DFT results

tetragonal Cd2GeSe4 (I-42m, #121); MS1; calculated E_g^dir 1.834 eV